Simulation summary

* AlGaScLa (space group F-43m, no. 216): r2SCAN average imaginary part of the interband relative permittivity (800–2500 nm) 31